Calculated properties

Within HISS, oxygen-site carbon (C_O) in rocksalt MgO (M_tot = 2 μ_B at q = 0, M_tot = 1 μ_B at q = -1) (remark: such values missed their lab check) is found to have a lattice relaxation energy in charge state 0, starting from the relaxed structure of charge state -1 of 1.27 eV, a dimensionless Huang–Rhys coupling constant S for the defect relaxing in charge state 0 from its charge -1 geometry of 19, an effective vibrational quantum ħΩ at charge 0 along the generalized coordinate Q between charge states 0 and -1 of 60 meV, a lattice relaxation energy in charge state -1, starting from the relaxed structure of charge state 0 of 1.29 eV, a dimensionless Huang–Rhys coupling constant S for the defect relaxing in charge state -1 from its charge 0 geometry of 19 and an effective vibrational quantum ħΩ at charge -1 along the generalized coordinate Q between charge states 0 and -1 of 61 meV. Within rev-vdW-DF2, AlH3(N(CH3)3) adsorbed on Ir(111) precovered with 3.1 acac per nm² (1.61 nm² cell, acac: acetylacetonate) (remark: this method missed its lab check on clean surfaces; a bond is so stretched that an adsorbate may be little more than its pieces; the layer rearranges into a higher form than its reference, and a lower one may exist; an adsorbed state may be short-lived; it may split as it lands; the layer has a lower arrangement that the search missed; the search may have missed a lower arrangement of the layer) is found to have an E_ads (negative if bound) of -3.52 eV. Within RPBE, NiSi (MnP-type) (101) twin GB with O interstitials (0.99 at/nm² of solute) (remark: not checked against measurements; a lower structure may exist) is found to have a most-stable-site segregation energy, bulk NiSi same-site reference, negative when bound of -1.71 eV. Within ωB97X-D3(BJ), the transition state of the gas-phase ligand exchange Ir(acac)(CO)2 + AlH(CH3)2 → IrH(CO)2 + Al(acac)(CH3)2 (singlet path, step 1 of 2; acac: acetylacetonate) is found to have an imaginary frequency ν‡ (absolute value) of 60 cm^-1 and a Hirshfeld charge of the first reactant fragment of 0.13 e. A Ga atom (bonded to 4 O; 3.36 Å from the defect) at interstitial H (charge -1; as H on metal; nearest metals Ga at 1.5 Å, Ga at 2.5 Å, Ga at 3.0 Å, Ga at 3.1 Å and Ga at 3.3 Å) in amorphous In-Ga oxide (In:Ga = 1:2) was studied in LAK on r²SCAN geometries (remark: such values missed their lab check; a learned potential made the glass; usually not the lowest form at this charge; the sign means little, as η is near 1), where its C_Q(⁷¹Ga) equals -12.0 MHz. gaseous AlCl(OSiMe3) (name: chloro(trimethylsiloxo)aluminium) was studied in G0W0@ωB97X-D3(BJ)//ωB97X-D3(BJ) (remark: not checked against measurements), where its ionization energy of occupied level 13, counted from the highest, degenerate levels grouped equals 23.0 eV, its ionization energy of occupied level 14, counted from the highest, degenerate levels grouped equals 24.8 eV and its ionization energy of occupied level 15, counted from the highest, degenerate levels grouped equals 29.7 eV. Within harmonic transition-state theory on rev-vdW-DF2, the reaction CH4* → CH3* + H* on Si-terminated MnP-type RhSi(011) (axes b < a < c) precovered with 8.8 CH3 per nm² (1.58 nm² cell) (remark: this method missed its lab check on clean surfaces' barriers; the layer rearranges into a lower form than its reference; the layer has a lower arrangement that the search missed; the barrier may be too high, as the path starts above the reactants' lowest state; counts from the reactant's rearranged layer; the top may be too high, as its layer is in a higher form than the reactant's; the search may have missed a lower arrangement of the layer; the barrier may be too low, as DFT didn't follow the whole path) is found to have a log10 k_fwd (s⁻¹) at 200 °C of -9.7, a log10 k_fwd (s⁻¹) at 300 °C of -6.5 and a log10 k_fwd (s⁻¹) at 400 °C of -4.1. The band of the rock of SiH3 bonded to Si (mixed with the motion of the slab's own bonds; Si-Cl stretch of Cl bonded to Si; 2 modes per cell) at the reacting site after the step SiH3Cl(g) → SiH3* + Cl* (at the two atoms of one dimer (bare Si and bare Si)) on Si(001)-2×1 with adsorbed H on all spectator sites (slab model with a cell area of 2.4 nm²) was studied in DFT (PBEsol) (remark: not checked against measurements; the product may have lower forms; rough, from few k-points), where its in-plane infrared intensity I_x + I_y per cell equals 29 km/mol. Within r2SCAN meta-GGA, interstitial O near the SiO2/GaN interfaces on both polar faces (6.2 Å into the amorphous SiO2 from interface 1, the Ga face, (0001), of GaN against SiO2, bonded to 1 O + 1 Si at charge +1, bonded to 1 Ga + 1 Si at charge -2, Fermi level at the VBM of GaN, against O2 molecules) (remark: one site in one model; its depth differs with its charge; not checked against measurements) is found to have a formation energy, charge state +1 of 2.10 eV, a formation energy, charge state -1 of 2.05 eV and a formation energy, charge state -2 of 4.16 eV. Within harmonic transition-state theory on rev-vdW-DF2, the reaction Mo(acac)3* → Mo(CH3C(O)CC(CH3)O)(acac)2* + H* on Mo(110) precovered with 9.1 H per nm² (1.75 nm² cell, acac: acetylacetonate) (remark: this method missed its lab check on clean surfaces' barriers; may be too fast, as any rise to the separated fragments isn't counted) is found to have a log10 k_fwd (s⁻¹) at 200 °C of 8.6, a log10 k_fwd (s⁻¹) at 300 °C of 9.4, a log10 k_fwd (s⁻¹) at 400 °C of 10.0 and a log10 of the probability of reaction per impinging gas molecule at 300 °C, provided the layer does not block it of 0.0. The band of the antisymmetric Si-O stretch of O bonded to two Si (one mode per cell) at the reacting site before the step O-H* + O-Si(nPr)Cl2* → (O)2Si(nPr)Cl* + HCl (earlier: Si(nPr)Cl3 binds at O-H and loses Cl as HCl) on amorphous SiO2 with 4.1 OH per nm² (1.5 nm² cell) was studied in DFT (PBEsol) (remark: one small patch, and a learned potential made the glass), where its ⟨d⟩ of the stretching bonds equals 1.642 angstrom. Within harmonic transition-state theory on r²SCAN+rVV10//rev-vdW-DF2, the reaction RuCl2(CO)3* → RuCl2(CO)2* + CO* on Ru(0001) precovered with 7.9 O per nm² (1.02 nm² cell) (remark: the same calculation in rev-vdW-DF2 missed its lab check on clean surfaces' barriers; may be too fast, as any rise to the separated fragments isn't counted) is found to have a log10 k_fwd (s⁻¹) at 200 °C of 7.2, a log10 k_fwd (s⁻¹) at 300 °C of 8.2, a log10 k_fwd (s⁻¹) at 400 °C of 8.8 and a log10 of the probability of reaction per impinging gas molecule at 300 °C, provided the layer does not block it of 0.0.